Calculated properties

1. CaHf₇O₁₅ in P1̄: r²SCAN per-atom electron population of the occupied Hf(5d) states 1.7, mean energy of the filled hafnium 5d states measured from the valence band edge -3.42 eV, per-atom electron population of the occupied O(2p) states 5.0, mean energy of the filled oxygen 2p states measured from the valence band edge -2.38 eV
2. Rb2GdGaSi4O12 in C2/c: r²SCAN VB1–VB2 splitting in the spin channel of the VBM 0.00 eV